Calculated properties

- AuTi$_4$C$_2$As in P$\bar{6}$m2, (11$\bar{2}$0) slab, 7.7 Å film: r2SCAN meta-GGA work function 3.89 eV
- Al$_2$AuZr in Cmcm, (010) slab, 15.3 Å film: HSE06 hybrid DFT work function 3.76 eV
- CrMo$_2$ in P$\bar{3}$m1, (0001) slab, 13.2 Å film: SOGGA work function 3.90 eV
- TaPdZn2 in P4/mmm, (110) surface, 10.1 Å film: r2SCAN meta-GGA work function 4.51 eV
- Ag$_3$Pt$_2$ in R$\bar{3}$m, (10$\bar{1}$1) slab, 7.2 Å film: r2SCAN meta-GGA work function 4.71 eV
- Ru$_2$CsAs$_2$ in I4/mmm, (101) slab, 15.5 Å film: r2SCAN+D3(BJ)-ATM work function 3.92 eV
- Pt$_4$Co, thin (10$\bar{1}$1)-oriented layer, about 7 Å thick ({733} on the underlying cubic axes): r2SCAN meta-GGA work function 5.51 eV
- AlK$_2$F$_6$ in P$\bar{3}$m1, (10$\bar{1}$0) slab, 9.7 Å film: HSE06 hybrid DFT work function 8.51 eV
- Nb$_5$Te$_4$ in I4/m, (101) slab, 10.3 Å film: SOGGA work function 4.10 eV
- ordered Hf$_{0.5}$Ti$_{0.5}$B$_2$ in I$\bar{4}$m2, (100) slab, 4.8 Å film: DFT (PBEsol) work function 4.82 eV
- InZnAu$_4$Sr, thin (100)-oriented layer, about 7 Å thick, with Cu for the outermost Au: DFT (PBEsol) work function 4.03 eV
- Mo$_3$Ta in P4/nmm, (100) slab, 9.5 Å film: r2SCAN meta-GGA work function 3.97 eV
- Fe$_2$YLaCGe$_2$ in Cm, (010) slab, 4.0 Å film: vdW-DF3-opt2 work function 3.95 eV
- MoNb$_2$ in I4/mmm, (001) slab, 9.7 Å film: WC work function 3.83 eV
- Zr$_4$HfC$_4$ in I4/m, (100) slab, 11.1 Å film: HSE06 hybrid DFT work function 3.09 eV
- Ga$_3$CuLa in I4mm, (100) slab, 6.4 Å film: DFT-LDA work function 4.11 eV
- PtPdCaGe$_2$ in I$\bar{4}$m2, (100) slab, 6.4 Å film: HSE12s+SOC work function 3.97 eV
- PdLaGe$_2$, thin (001)-oriented layer, about 9 Å thick: HSE06 hybrid DFT work function 3.89 eV
- Al$_8$Cu$_2$Co$_3$ in Cmmm, (110) slab, 13.1 Å film: v2-sregTM work function 4.30 eV
- Sn$_3$P$_4$ in R$\bar{3}$m, (11$\bar{2}$0) slab, 8.2 Å film: DFT (PBEsol) work function 4.73 eV
- InZnF$_6$ in R$\bar{3}$, (11$\bar{2}$0) slab, 5.3 Å film: r2SCAN meta-GGA work function 10.22 eV
- Cu$_3$La$_2$Si in P6$_3$/mmc, (10$\bar{1}$0) slab, 9.5 Å film: DFT (PBEsol) work function 2.48 eV
- Hf3ZrTiSe10, Cl substituting for Se (site 2 of 10) in a sheet, 1 in 20: optPBE-vdW work function 5.18 eV
- SnAg$_2$, thin (100)-oriented layer, about 7 Å thick, with Zr for the outermost Sn: HSE06 hybrid DFT work function 3.52 eV